Calculated properties

monoclinic GaAl$_5$As$_5$P (Pm); PBEsol (remark: doubtful: it includes the strain energy of another functional's geometry); energy of mixing from GaAl5As6 and GaAl5P6 in the Pmm2 structure: 1.627 meV/atom